First-principles data

Crystal; Symmetry; System; Theory; Remark; Result
MgPt7; Fm-3m; (110) surface; DFT-r2SCAN; -; E_vac − EF 5.03 eV
Hg2 Se3 Zn1; Imm2; temperature: 300; DFT-HSE06; k-mesh untested; "maximum directional lattice thermal conductivity κ_lat at T = 300 K (BTE with HSE06 force constants) 1.51 W/mK; HSE06-BTE average κ_lat at 300 K with no isotope scattering 1.27 W/mK; BTE-calculated a-axis lattice thermal conductivity κL at T = 300 K at the HSE06 level 1.51 W/mK; b-axis lattice thermal conductivity at 300 K (HSE06, phonon BTE) 1.06 W/mK; HSE06 κph(300 K) along the crystallographic c axis from the Peierls–Boltzmann equation 1.22 W/mK"